Computed values

(10-14) NiCl2, ligand transfer Cl* + Ga(CH3)3 → CH3* + GaCl(CH3)2, which hands CH3 to a top Ni atom (originally bonded to 5 Cl), 1.44 nm² cell | r2SCAN+rVV10 (remark: the saddle may be that of another motion) | net Bader charge on the reacting Cl atom at the saddle point: -0.59 e | net Bader charge on the reacting Ga atom at the saddle point: 1.35 e | net Bader charge on the reacting C atom at the saddle point: -0.27 e